Simulation summary

formula	space group	case	theory	remark	result
Mo2C	Pbcn	interstitial O, under 1 bar of O2, if no compound forms	r²SCAN	not checked against measurements; the lowest interstitial has a host atom off its site, which may take a high barrier to reach; in the undisturbed crystal it would dissolve less, bind to vacancies more strongly and perhaps move faster; beyond the dilute limit, so only a formal value	base-10 logarithm of the solid solubility of oxygen at 100 °C in atoms per matrix atom 0.7; base-10 logarithm of the solid solubility of oxygen at 400 °C in atoms per matrix atom -1.8
tantalum hemicarbide	P-3m1	O_i, under 1 bar of O2, if no compound forms	RPBE on rescaled r2SCAN geometries	not checked against measurements; beyond the dilute limit, so only a formal value	base-10 logarithm of the solid solubility of oxygen at 100 °C in atoms per matrix atom 16.3; base-10 logarithm of the solid solubility of oxygen at 400 °C in atoms per matrix atom 6.8; base-10 logarithm of the solid solubility of oxygen at 800 °C in atoms per matrix atom 2.4